Computed values

formula  space group  system  functional  energy relative to the unstrained cell [meV/atom]  mean in-plane stress, positive in tension [GPa]
Ta  Im-3m  -1.5% biaxial strain in the (001) plane  EAM (force field)  5.641  -3.287